* Al2In3N6Sc (Cm, #8): PET-OMat-S (machine-learned potential) frequency of the lowest Γ-point optical mode (negative values denote imaginary frequencies) 86.70 cm⁻¹